Calculated properties

Calculations on MnPtNi6 (space group P4/mmm) (2 + 2 superlattice) with hybrid DFT (HSE06) yield a magnetization M of 1.16 Bohr magnetons per atom.

Calculations on ordered Fe3Al0.5Ga0.5 (space group Pmmm) (superlattice with 3/3 periodicity) with TASK yield a magnetization M of 1.91 Bohr magnetons per atom.

Calculations on Co2Cu3Pd3 (space group Pmmm) (superlattice with 1/1 periodicity) with v2-sregTM (remark: doubtful: the run may have ended in a false, metastable or unconverged electronic or spin state) yield a magnetization M of 0.56 Bohr magnetons per atom.

With PBEsol+SOC, we obtain for Cu4LaMg2Sm (space group P-6m2) (superlattice with 1/1 periodicity) a magnetization M of 0.75 Bohr magnetons per atom.

Calculations on FeCoC (space group P2/m) (1 + 1 superlattice) with DFT (r2SCAN) yield a magnetization M of 0.65 Bohr magnetons per atom.

With PBEsol+SOC, we obtain for GdPd2Zr2 (space group I4/mmm) a magnetization M of 1.45 Bohr magnetons per atom.

Calculations on LaCmBr3Cl3 (space group P-6) (superlattice with 1/1 periodicity) with PBEsol+SOC yield a magnetization M of 0.83 Bohr magnetons per atom.

Calculations on CdNi3 (space group P63/mmc) with HSE03 yield a magnetization M of 0.52 Bohr magnetons per atom.